Computed values

With ωB97X-D3(BJ), we obtain for gaseous MoSCl3 (name: trichlorosulfidomolybdenum) a Mo-S distance of 2.054 Å, a shortest Mo-Cl distance (center to ligand) of 2.225 Å, a longest Mo-Cl distance (center to ligand) of 2.234 Å, a smallest Cl-Mo-Cl angle of 102 degrees, a largest Cl-Mo-Cl angle of 111 degrees and a smallest Cl-Mo-S angle of 107 degrees.
Calculations on gaseous MoSF4⁺ (doublet, rearranged, cation of: tetrafluorosulfidomolybdenum) with ωB97X-D3(BJ) yield a Mo-S distance of 2.174 Å and a shortest Mo-F distance of 1.784 Å.
Calculations on gaseous MoS3⁻ (doublet, anion of: molybdenum trisulfide) with ωB97X-D3(BJ) yield a Mo-S distance (center to ligand) of 2.135 Å and a S-Mo-S angle of 120 degrees.
With ωB97X-D3(BJ), we obtain for gaseous MoSCl3⁻ (triplet, anion of: trichlorosulfidomolybdenum) a Mo-S distance of 2.113 Å, a Mo-Cl distance (center to ligand) of 2.317 Å, a Cl-Mo-Cl angle of 105 degrees and a Cl-Mo-S angle of 114 degrees.
With ωB97X-D3(BJ), we obtain for gaseous MoSCl4⁺ (doublet, rearranged, cation of: tetrachlorosulfidomolybdenum) a Mo-S distance of 2.178 Å and a shortest Mo-Cl distance of 2.165 Å.